Calculated properties

formula  symmetry  case  method  remark  result
wurtzite gallium nitride  -  substitutional sulfur impurity at the nitrogen site next to a nitrogen self-interstitial, charge 0  DFT-r2SCAN  such values missed their lab check  N 1s EB(defective) − EB(pristine) in the initial-state picture for an atom 1.6 Å from the defect centre -0.69 eV; N 1s EB(defective) − EB(pristine) in the initial-state picture for an atom 2.7 Å from the defect centre 0.00 eV; mean initial-state N 1s binding energy shift of 2 atoms at 3.0 Å from the defect centre, relative to the pristine crystal -0.08 eV; average initial-state N 1s core-level shift (CLS, binding-energy scale) from pristine bulk for 2 atoms in the shell 3.2 Å from the defect center, lower in value of the shell's 2 environments 0.03 eV; mean N 1s BE shift vs. defect-free bulk in the initial-state approximation (2 atoms 3.2 Å from the defect centre, higher-valued of 2 groups at this distance) 0.18 eV; N 1s EB(defective) − EB(pristine) in the initial-state picture for an atom 3.3 Å from the defect centre 0.13 eV
a-In–Ga–Zn–O with cation ratio In:Ga:Zn = 3:1:1  -  In atom (bonded to 5 O; to 6 O without the defect; 3.11 Å from the defect) at an O vacancy holding one H (charge +1; as H on metal; the missing O was bonded to 2 In and 2 Zn; nearest metals Zn at 1.8 Å, In at 2.2 Å, Zn at 2.6 Å, In at 3.1 Å and Ga at 3.1 Å)  DFT-r2SCAN  such values missed their lab check, which had only other elements; a learned potential made the glass  indium-115 quadrupolar coupling C_Q 257 MHz; EFG asymmetry parameter η 0.17
Zr_N substitutional defect in freestanding single-layer β-ZrNCl  -  -  r²SCAN+rVV10 with spin–orbit coupling  the same atoms are lower as another defect; such values missed their lab check  (+/2+) charge transition level above the VBM 1.00 eV; (+/2+) charge transition level below the CBM 1.19 eV; Fermi-level position of the +2/+1 charge-state transition, with the vacuum level as zero -5.95 eV
dissociative attachment of a free electron to BHCl (gas phase, products BCl⁻ and H)  -  -  PBE0-D3(BJ)//ωB97X-D3(BJ)  not checked against measurements  thermodynamic energy threshold E_thr at 0 K 2.76 eV
α-cristobalite SiO2(101) with 4.9 single silanols per nm²  -  N atom (in C6H19HfN4; bonded to 2 H and N, and to Si of the surface) of the adsorbed product of the step O-Hf(NEtMe)3* + N2H4 → O-Hf(NEtMe)2(NHNH2)* + HNEtMe (earlier: Hf(NEtMe)4 binds at O-H and loses NEtMe as HNEtMe), coverage 0.61 per nm²  r²SCAN ΔSCF on r²SCAN+rVV10 geometries  its lab check passed, but had no case like this; the product may have lower forms  N 1s XPS binding energy referred to the vacuum level of the surface before adsorption and calibrated to a single measured peak 406.57 eV
the aqueous oxidation of the Si-Ge bond of SiH2F-GeH3 (a cluster model of SiGe) by H2O2  -  3 further explicit waters, etchant at 1 mol/L, multistep oxidation  LC-ωPBE-D3(BJ)/SMD//B3LYP-D4  this method missed its lab check  Gibbs energy change ΔG for forming the prereaction complex from the separated reactants at 25 °C 23.0 kJ mol⁻¹; ΔG‡(TS1) relative to separated reactants (Si–O formation + 2 H transfers, 25 °C) 46.9 kJ mol⁻¹; free energy ΔG of the reaction intermediate referenced to infinitely separated reactants (adduct, 25 °C) 45.7 kJ mol⁻¹; Gibbs energy of the second transition state relative to the separated reactants (Ge-O forms, Si-Ge breaks, O-O breaks and 2 H transfers, 25 °C) 102.7 kJ/mol; ΔG of the product complex vs. separated reactants (25 °C) -430.4 kJ mol⁻¹
a-In–Ga–Zn–O with cation ratio In:Ga:Zn = 1:1:4  -  O atom (bonded to 1 Ga and 3 Zn; to 1 In, 1 Ga and 2 Zn without the defect; 2.79 Å from the defect) at an O vacancy (charge +2; the missing O was bonded to 1 In, 1 Ga and 1 Zn; nearest metals Ga at 1.9 Å, In at 2.1 Å, Zn at 2.3 Å, Zn at 3.2 Å and Zn at 3.3 Å)  LAK on r²SCAN geometries  such values missed their lab check; a learned potential made the glass; includes a lasting rearrangement of the glass  NQCC C_Q for ¹⁷O 1.93 MHz
wurtzite aluminum nitride  P6_3mc  substitutional cadmium impurity at the aluminum site, net spin 1 μB at charge 0 and 0 μB at charge -1  DFT-r2SCAN  such values missed their lab check  emission linewidth at 0 K for electron capture by the 0 charge state 0.45 eV
the reaction ScI3* + Al* → ScI2* + AlI* on Al/Sc-terminated Al3Sc(111)  -  -  rev-vdW-DF2  this method puts whole depositions too far uphill  reaction energy for separately adsorbed reactants and products 0.89 eV
hafnium disilicide (HfSi2)  Cmcm  substitutional carbon impurity at the silicon site, the 4c Si site whose nearest neighbor is Si at 2.39 Å  r²SCAN + defect scattering theory  not checked against measurements  orientationally averaged specific residual resistivity (dilute limit) 7.94 μΩ cm per at.%; Δρ0,a/c in the dilute limit 5.64 μΩ cm per at.%; specific residual resistivity along the b axis (dilute limit) 14.2 μΩ cm per at.%; dilute-limit defect resistivity per at.% for current along c 3.96 μΩ cm per at.%
gas-phase dissociative electron attachment e⁻ + CoCp(OH2) → Co(OH2)⁻ (as loosely held pieces) + Cp  -  -  PBE0-D3(BJ)//ωB97X-D3(BJ)  not checked against measurements  thermodynamic energy threshold E_thr at 0 K 2.34 eV
3C-silicon carbide  F-43m  carbon–silicon divacancy, 3C polytype, charge -1, spin 1/2, about Cs symmetry, nucleus: C with 3 Si at 1.79 to 1.80 Å, 3.3 Å from the atom with the most spin, mean of 2 alike  r²SCAN on HSE06 geometries  in a test radical the isotropic part was over 25% off the all-electron value  isotropic ¹³C hyperfine coupling constant 34.7 MHz; b(¹³C) (where A∥ = a + 2b) 8.30 MHz
P42/nmc tetragonal Hf0.5Zr0.5O2, Gd on 12.5% of cation sites, compensating O vacancies on 3.12% of O sites  -  clamped to the polar phase's (001) plane at -2% biaxial strain, in its own lowest orientation, one quasi-random Hf14Zr14Gd4O62 cell  DFT-r2SCAN  the same calculation in r2SCAN+rVV10 missed its lab check; the tetragonal cell is distorted, and is tetragonal only on average; nearer to cubic than to tetragonal  tr(ε^S)/3 (static, relative) 27.8; static εr normal to the film (constant strain, C4 axis along the film normal) 23.8; smallest principal component of the clamped static dielectric tensor 23.0; middle principal static relative permittivity at fixed strain 28.4; highest principal static k value at fixed strain 32.0
Si2N2O  Cmc21  F on O's site next to interstitial H, charge -2, C1 symmetry, local vibrational mode: the only one, mainly a stretch of Si-H  DFT-r2SCAN  the structure may be metastable in r2SCAN; the neighbours' giving way would lower it by roughly 2%  anharmonic fundamental wavenumber without mode coupling 1740 cm^-1; first-overtone band position including anharmonicity 3432 cm^-1; anharmonic fundamental frequency with H replaced by D 1259 cm^-1; anharmonic H/D frequency ratio 1.382; relative anharmonic correction to the harmonic frequency -2.9 %
Co(CO)3(NO)(ads) → Co(CO)3(ads) + NO(ads) on Co(0001)  -  -  rev-vdW-DF2  this method puts whole depositions too far uphill; a ligand is bound by another atom than usual  reaction energy for separately adsorbed reactants and products -0.21 eV
CF2 adsorbed on fluorinated β-Ga2O3(010), with 2.9 terminal F and 8.7 bridging F per nm²  -  coverage 0.73 per nm², intact  r²SCAN+rVV10  the surface is metastable, as it has a lower form; a bond of the surface opens  E_def,surf 1.99 eV; ΔE_def of the adsorbate 0.06 eV; interaction term of the adsorption energy, with adsorbate and surface in their deformed geometries -3.93 eV; nonlocal dispersion contribution to the adsorption energy -0.18 eV; change in zero-point energy upon adsorption 0.12 eV; top harmonic vibrational wavenumber of the adsorbate 1211 cm^-1
monoclinic (P21/c) Hf0.5Zr0.5O2 with La on 6.25% of the cation sites, Si on 3.12% of the cation sites and compensating vacancies on 1.56% of the O sites  -  stress-free, one quasi-random Zr15Hf14La2SiO63 cell  DFT-PBEsol  -  tr(ε^S)/3 (static, relative) 20.2; smallest principal component of the clamped static dielectric tensor 16.9; middle principal static relative permittivity at fixed strain 20.6; highest principal static k value at fixed strain 23.0
amorphous InGaZnO4  -  O atom (neighbours Ga at 1.84 Å (which has 3 O), Zn at 1.95 Å (5 O), Zn at 1.98 Å (5 O); 2.53 Å from the defect) at an O vacancy (charge 0; the missing O was bonded to 1 In, 1 Ga and 2 Zn; nearest metals Ga at 1.5 Å, Zn at 1.7 Å, In at 2.3 Å, Zn at 2.6 Å and Zn at 3.3 Å), 1 eV broadening, energy scale calibrated to ZnO's measured peak  r²SCAN with half a core hole  such values missed their lab check; a learned potential made the glass  rising-edge energy at 0.25 Mb in the O K-edge absorption spectrum 531.29 eV; O K-edge XAS centroid (528–548 eV) 538.94 eV; O K-edge NEXAFS peak position (1st of 4) 534.6 eV; energy of the 2nd of 4 maxima in the oxygen K-edge X-ray absorption spectrum 537.7 eV; O K-edge absorption peak energy (3rd of 4 peaks) 541.3 eV; X-ray absorption peak energy Ep (O K edge, 4th of 4 peaks) 546.2 eV
amorphous HfAl2O5  -  reaction Hf-O + H2O → Hf-OH + H-O of one molecule with one Hf-O bond, at one 2.08 Å bond picked as typical, with the attacked Hf bonded to 7 O, and the leaving O to 1 Al and 3 Hf at angles of 100°, 100° and 115° to the bond  r²SCAN+rVV10  a learned potential made the glass; other bonds change too; the molecule falls apart with no barrier; the attacked bond doesn't fully break  zero-point energy correction to the reaction energy (relative to the free gas and the empty glass) 0.11 eV
rearranged form of fluorinated monoclinic ZrO2(-111), with F, after replacing 4.5 O per nm² by 2 F each  -  reaction O(surface) + 2 HF(g) → 2 F(surface) + H2O(g), 1.33 nm² cell  rev-vdW-DF2//r²SCAN+rVV10  not checked against measurements; a rebuilt layer, which a real surface needn't reach  mean reaction energy between zero coverage and this coverage -1.11 eV; average reaction energy from 3.0 per nm² to this coverage -1.08 eV
amorphous silicon oxycarbide with 9% C and no H (modelled as Si42C10O64)  -  one Kr atom, at one cell's lowest site, centred 3.46 Å from the nearest atom of the undisturbed glass, closest contacts Kr to O 3.47 Å and Kr to O 3.61 Å  PBE0-D3(BJ) on r²SCAN+rVV10 geometries  not checked against measurements; the glass is a bond-switching model  insertion energy (from the gas phase, negative when bound) -0.35 eV
an adlayer of NO on Al/Co-terminated CoAl(110)  -  0.91 nm² cell  RPBE//rev-vdW-DF2  not checked against measurements  coverage-averaged adsorption energy at 15.4/nm², per adsorbate, negative when stable -0.91 eV; coverage-averaged adsorption energy at 17.6/nm², per adsorbate, negative when stable -0.56 eV
hydrogenated amorphous SiCN with 39 atomic percent hydrogen (simulated as Si36N22C28H54)  -  one NO molecule, at one cell's lowest site, centred 2.24 Å from the nearest atom of the undisturbed glass, closest contact N to H 2.24 Å, at rest  r²SCAN+rVV10  the glass is a bond-switching model; the search can miss sites where the gas takes an electron or reacts  net AIM charge on the molecule -0.09 e; fraction of the free-molecule spin retained on the molecule 0.97; guest molecule bond length 1.171 Å; max. glass-atom displacement 0.47 Å; host strain energy 0.04 eV
reaction of adsorbed cyclo[C(CHCH)CHCHCHCH] with adsorbed O to adsorbed cyclo[C(CHCH)CCHCHCH] and OH on Ir(211)  -  -  harmonic transition-state theory on r²SCAN+rVV10//rev-vdW-DF2  the same calculation in rev-vdW-DF2 missed its lab check on barriers  lg(kf/s⁻¹) at 200 °C, site-normalised, unit coverages -6.8; lg(kf/s⁻¹) at 300 °C, site-normalised, unit coverages -3.3; lg(kf/s⁻¹) at 400 °C, site-normalised, unit coverages -0.8; log₁₀(k_−1/s⁻¹), reverse step, per site with θ = 1 for each reacting adsorbate, T = 300 °C -5.0